Computed values

| Compound | Symmetry | System | Method | Calculated bandgap energy [eV] |
|---|---|---|---|---|
| Sr2ZrPbS6 | P-3m1 | at 4.5 GPa | hybrid DFT (HSE06) | 0.0 |